Calculations on the Mn–Sr antisite pair in K2NiF4-type MnSr2O4 (charge: 0) with r2SCAN+U yield an E_f (close antisite pair) of 6.84 eV.
With r2SCAN meta-GGA, we obtain for the Sn–Y antisite pair in Sn3Y5 (P6_3/mcm) (charge: 0) (remark: ends as another defect, in which an exchanged atom lies far from the site that it was given) an E_f (close antisite pair) of 4.34 eV.
With r2SCAN meta-GGA, we obtain for the La–Y antisite pair in perovskite YLaO3 (charge: 0) an E_f (close antisite pair) of 0.98 eV.
With r2SCAN+rVV10, we obtain for Sb and Sc on each other's sites in ScSb3Te6 (R-3m) (charge: 0) an E_f (close antisite pair) of -0.18 eV.
With r2SCAN+U, we obtain for the Ca–V antisite pair in V2CaO4 (P2_1/c) (charge: 0) an E_f (close antisite pair) of 2.61 eV.
Calculations on In and Zr on each other's sites in ZrIn2 (I41/amd) (charge: 0) with r2SCAN meta-GGA yield an E_f (close antisite pair) of 1.66 eV.
With r2SCAN+U, we obtain for the Ca–Fe antisite pair in double perovskite WFeCa2O6 (charge: 0) an E_f (close antisite pair) of 1.26 eV.
With r2SCAN+rVV10, we obtain for the La–Nd antisite pair in Nd2La2H (P4/mmm) (charge: 0) an E_f (close antisite pair) of -0.02 eV.
With r2SCAN+rVV10, we obtain for Cd and Hg on each other's sites in Hg3CdTe4 (P-43m) (charge: 0) an E_f (close antisite pair) of -0.01 eV.
With r2SCAN meta-GGA, we obtain for the Al–Y antisite pair in Al3NiY10 (P6_3/mmc) (charge: 0) an E_f (close antisite pair) of 0.87 eV.
Calculations on the Ag–Ge antisite pair in Ag2GeO3 (P2_12_12_1) (charge: 0) with r2SCAN meta-GGA yield an E_f (close antisite pair) of 3.86 eV.
With r2SCAN meta-GGA, we obtain for the B–V antisite pair in V3B2 (P4/mbm) (charge: 0) (remark: ends as another defect, in which an exchanged atom lies far from the site that it was given) an E_f (close antisite pair) of 5.56 eV.
With r2SCAN+rVV10, we obtain for the Ge–Sc antisite pair in Sc2GeTe4 (C2/m) (charge: 0) an E_f (close antisite pair) of -0.07 eV.
With r2SCAN meta-GGA, we obtain for the Fe–Ta antisite pair in Ta3FeS6 (P6_322) (charge: 0) an E_f (close antisite pair) of 1.89 eV.
Calculations on the Ga–Ge antisite pair in Ga3MnSc3Ge2 (P-62m) (charge: 0) with r2SCAN meta-GGA yield an E_f (close antisite pair) of 0.45 eV.
With r2SCAN meta-GGA, we obtain for the Mg–Ru antisite pair in Ru2MgO6 (P4_2/mnm) (charge: 0) an E_f (close antisite pair) of 0.94 eV.
Calculations on the As–Sb antisite pair in ordered AlSb0.75As0.25 (P-43m) (charge: 0) with r2SCAN+rVV10 yield an E_f (close antisite pair) of -0.13 eV.
With r2SCAN meta-GGA, we obtain for the Fe–Si antisite pair in epsilon-FeSi (P2_13) (charge: 0) an E_f (close antisite pair) of 2.26 eV.
Calculations on the N–O antisite pair in C4H4O2N2 (P-1) (charge: 0) with r2SCAN+rVV10 yield an E_f (close antisite pair) of 1.94 eV.
With r2SCAN+rVV10, we obtain for P and Se on each other's sites in Sr4P2Se (Fd-3m) (charge: 0) an E_f (close antisite pair) of 0.57 eV.
Calculations on the Gd–V antisite pair in VGdO4 (I4_1/amd) (charge: 0) with r2SCAN meta-GGA (remark: ends as another defect, in which an exchanged atom lies far from the site that it was given) yield an E_f (close antisite pair) of 6.52 eV.
Calculations on the Ga–Ge antisite pair in Ga2GeO4 (Ama2) (charge: 0) with r2SCAN meta-GGA yield an E_f (close antisite pair) of 1.33 eV.
Calculations on Cu and Ru on each other's sites in CaCu3Ru4O12 (Im-3) (charge: 0) with r2SCAN meta-GGA yield an E_f (close antisite pair) of 1.70 eV.
With r2SCAN+rVV10, we obtain for Se and Sn on each other's sites in 1T-SnSe2 (P-3m1) (charge: 0) an E_f (close antisite pair) of 2.82 eV.
With r2SCAN meta-GGA, we obtain for the Ga–Pd antisite pair in GaPdY (Pnma) (charge: 0) an E_f (close antisite pair) of 0.57 eV.
With r2SCAN meta-GGA, we obtain for the Ru–Ti antisite pair in RuTi3O8 (Immm) (charge: 0) an E_f (close antisite pair) of -0.29 eV.
With r2SCAN meta-GGA, we obtain for Co and Ta on each other's sites in C15 TaCo2 (Fd-3m) (charge: 0) an E_f (close antisite pair) of 0.91 eV.
With r2SCAN meta-GGA, we obtain for As and In on each other's sites in Pd5InAs (P4/mmm) (charge: 0) an E_f (close antisite pair) of 2.35 eV.
Calculations on the F–O antisite pair in Sn3PO4F3 (R3) (charge: 0) with r2SCAN meta-GGA yield an E_f (close antisite pair) of 1.41 eV.
Calculations on Rh and Y on each other's sites in YRh3B2 (P6/mmm) (charge: 0) with r2SCAN meta-GGA yield an E_f (close antisite pair) of 3.30 eV.
Calculations on the Ni–Sc antisite pair in NiSc3C4 (Immm) (charge: 0) with r2SCAN meta-GGA yield an E_f (close antisite pair) of 3.63 eV.
With r2SCAN meta-GGA, we obtain for the Ge–La antisite pair in alpha-ThSi2-type LaGe2 (I4_1/amd) (charge: 0) (remark: ends as another defect, in which an exchanged atom lies far from the site that it was given) an E_f (close antisite pair) of 4.88 eV.